Calculated properties

| Formula | Case | Method | Remark | ΔEB(Hf 4f7/2) relative to the substrate line [eV] |
|---|---|---|---|---|
| bare monoclinic HfO2(-111) | surface Hf atom (bonded to 5 O, and to N of the adsorbate; 1.1 Å below the adsorbate-free surface's top heavy atom) beside the adsorbed product of the step Hf(NMe2)3* → Hf(NMe2)2* + NMe2* (earlier: Hf(NMe2)4 dissociates at its bond to NMe2), coverage 0.76 per nm² | HSE06 ΔSCF on r²SCAN+rVV10 geometries | its lab check passed, but had no case like this; the product may have lower forms; less sure for a transition metal in a compound | 0.00 |